Calculated properties

Within r2SCAN, MnPt$_4$Al$_3$ (space group R-3m) is found to have an absorption of a small sphere in water (400 to 700 nm) of 25 μm²/μm³ and an absorption of a small sphere in water (700 to 1350 nm) of 3.9 μm²/μm³.